First-principles data

reaction Al(N(CH3)3)* → Al* + N(CH3)3* on Al/Cu-terminated θ-CuAl2(101) | harmonic transition-state theory on RPBE//rev-vdW-DF2 | 200 °C forward rate constant, log10(k/s⁻¹) 7.2 | 300 °C forward rate constant, log10(k/s⁻¹) 8.3 | 400 °C forward rate constant, log10(k/s⁻¹) 9.0 | log10 of the reverse rate constant in s⁻¹ at 300 °C, per site at unit coverages 10.9
SiO2 on Si0.5Ge0.5(001) strained to Si, Si atom (bonded to 3 O at 1.64 to 1.65 Å and 1 Si at 2.63 Å; 1.3 Å from the defect's centre; 3.1 Å into the amorphous SiO2 from the interface) at an O vacancy (charge 0; 3.0 Å into the amorphous SiO2 from the interface) in a stack | hybrid DFT (HSE06) (remark: one small model of the interface; the alloy is an ordered stand-in) | silicon partial atomic charge (IAO scheme, ground state) 1.39 e
amorphous indium-gallium oxide (1:2 In:Ga), Ga atom (bonded to 5 O; 2.62 Å from the defect) at interstitial H (charge +1; as a hydroxyl; nearest metals Ga at 2.4 Å, Ga at 2.5 Å, In at 2.5 Å, Ga at 2.6 Å and In at 2.8 Å) | DFT (r2SCAN) (remark: such values missed their lab check; a learned potential made the glass) | ⁷¹Ga quadrupolar coupling constant C_Q -8.5 MHz | η (EFG) 0.57
gas-phase ligand-exchange reaction SiF$_4$ + SiCl$_4$ → SiClF$_3$ + SiCl$_3$F | PBE0-D3(BJ)//ωB97X-D3(BJ) (remark: not checked against measurements) | ΔH‡ (298 K, singlet path, vs. separated reactants) 168.6 kJ/mol
ordered Hf$_{0.5}$Zr$_{0.5}$O$_2$ (space group P-1, No. 2), Zn$_\text{Hf}$ defect, an ordered alloy | hybrid DFT (HSE06) (remark: the host's gap may be too narrow) | transition level ε(−2/0) measured from the VBM 1.37 eV | transition level ε(−2/0) measured down from the CBM 4.08 eV
HfSiO4 (space group I41/amd), Si on Hf's site next to Y on Hf's site, charge -2, spin 1/2, about C1 symmetry, nucleus: Hf with 8 O at 2.03 to 2.31 Å, 3.45 Å from the atom with the most spin | hybrid DFT (HSE06) (remark: the isotropic part lacks core polarization) | ¹⁷⁷Hf A-tensor eigenvalue of smallest magnitude -1.58 MHz | ¹⁷⁷Hf principal hyperfine coupling constant (middle by magnitude) -1.66 MHz | hafnium-177 hyperfine interaction tensor eigenvalue farthest from zero -1.75 MHz
aluminium phosphide (space group F-43m, No. 216), Cd_Al at the P core of the 30° Shockley partial dislocation, Burgers vector 1/6⟨112⟩, line along ⟨110⟩, glide plane (111), core structure: glide set, with its core atoms paired along the line, one defect per 15.5 Å of line | DFT (r2SCAN) | shortest interatomic distance from Cd in the bulk crystal (charge state -1) 2.52 angstrom | Löwdin partial charge of Cd in the bulk for the -1 charge state 1.32 e
wurtzite aluminium nitride, nearest-neighbor N$_\text{i}$–S$_\text{N}$ pair, charge 0, Cs symmetry, local vibrational mode: the highest of 2, shared by the defect's S and N | DFT (r2SCAN) (remark: may lie within the host's longitudinal optical band) | isotopic shift in harmonic frequency on replacing the defect's ¹⁴N with ¹⁵N -18.4 cm⁻¹ | Δω$_{harm}$ (³²S → ³⁴S, defect S atom) -6.7 cm⁻¹